CdSn2O2Br2 (#12), sheet, layer number N = 1 | r²SCAN+rVV10 | cleavage energy: 0.28 J/m2
NbPtS2Se2 (#6), sheet, 5L | r²SCAN+D3(BJ) | cleavage energy: 0.50 J/m2
VNi2Te3 (P21/m), sheet, 1 layer | rVV10 | cleavage energy: 0.48 J/m2
WMoS3Se (#26), sheet, 3L | rVV10 | cleavage energy: 0.50 J/m2